According to PBE0-D3(BJ)/SMD//B3LYP-D4, Si-N bond breaking by H2O (aqueous, Si3N4 cluster model Si(NH$_{2}$)$_{2}$(OH)-NHSiH$_{3}$) (1 further explicit water, in pure water, associative path) (remark: this method missed its lab check) has a Gibbs energy of the product complex relative to the separated reactants (25 °C) of -30.5 kJ/mol.

According to r²SCAN+rVV10, the etch step (*N)2SiF2 + HCl(g) + H2O(g) → (*N)SiClF2 + *NH + H2O(g) (HCl breaking the Si-N back bond, with H2O as the proton's relay; once the site has reacted with 1 HF; the site also has a dative bond to *NH2) on β-Si$_{3}$N$_{4}$(0001) with 6.0 × 10¹⁴ NH$_{2}$/cm² and 6.0 × 10¹⁴ NH/cm² (1.50 nm² cell) has a length of the new Si-Cl bond in the product of 2.43 Å and a length of the new N-H bond in the product of 1.02 Å.

At the HSE06 on r²SCAN geometries level, Ti_Si at the Si core of the Lomer edge dislocation in C1 Si1 (F$\bar{4}$3m) (Burgers vector 1/2⟨110⟩, line along ⟨110⟩, glide plane (001), core structure: 5/7 ring, one defect per 12.3 Å of line) (remark: not checked against measurements; the crystal between the cell's cores is strongly sheared) shows a most stable charge state (at the core, Fermi level at mid-gap) of 0.00 e and a most stable charge state (in the bulk, Fermi level at mid-gap) of 0.00 e.

According to HSE06-D3(BJ)//r²SCAN+rVV10 with a ωB97M-V cluster correction, the etch step (*Ge)2(*GeH)GeCl + H2O(g) → (*Ge)2GeCl(OH) + *GeH2 (H2O breaking the Ge-Ge dimer bond) on Ge(100)-(2×1), with one H on each dimer atom (1.28 nm² cell) (remark: not checked against measurements) has an adsorption energy before reaction (negative if bound) of -0.27 eV and a reaction energy (from the separated reactants to the product) of -0.13 eV.